Q: What does r²SCAN+rVV10 give for a slab model of the monoclinic ZrO2 (-101) surface (P21/c, free-standing, 8 cation layers) (HCl adsorbed on both faces, 3 per 35 Å² on each) (remark: not checked against measurements)?
A: The distance between cation planes 1 and 2, counting inward from the surface (average of top and bottom faces) is 2.059 Å, the distance between cation planes 2 and 3, counting inward from the surface (average of top and bottom faces) is 2.010 Å, the distance between cation planes 3 and 4, counting inward from the surface (average of top and bottom faces) is 1.991 Å and the distance between cation planes 4 and 5, counting inward from the surface (average of top and bottom faces) is 2.012 Å.

Task: estimate the r²SCAN+rVV10 result for a free-standing (111) slab of nonpolar orthorhombic (Pbcn) Hf0.5Zr0.5O2 with 5 cation layers (uncapped, strained +3% along both in-plane axes, Hf and Zr each occupying every other cation plane, face indexed on a 4.9 × 5.7 × 5.2 Å lattice) (remark: not checked against measurements; it may have no barrier to the lower form; only metastable).
Answer: vertical distance from cation layer 1 to cation layer 2, counted from the surface with positive bound charge 2.969 Å, vertical distance from cation layer 2 to cation layer 3, counted from the surface with positive bound charge 2.966 Å, vertical distance from cation layer 3 to cation layer 4, counted from the surface with positive bound charge 2.971 Å and vertical distance from cation layer 4 to cation layer 5, counted from the surface with positive bound charge 2.968 Å

Q: What does r²SCAN+rVV10 give for a free-standing (101) film of 5 cation layers cut from non-polar orthorhombic (Pbcn) HfO2 (indexed on a 4.9 × 5.7 × 5.2 Å cell, bare) (remark: not checked against measurements)?
A: The distance between cation planes 1 and 2, counting inward from the surface (average of top and bottom faces) is 1.458 Å and the distance between cation planes 2 and 3, counting inward from the surface (average of top and bottom faces) is 1.926 Å.